Computed values

At the PBEsol level, diffusion of the interstitial Cl along the Σ7 (21-30) twin boundary in WC-type TaN (remark: not checked against measurements; the defect's lowest form includes an antisite, and might come apart; some host atoms leave their sites in the lowest form) shows a segregation energy referenced to the identical defect in bulk TaN (negative values favor segregation) of -8.40 eV.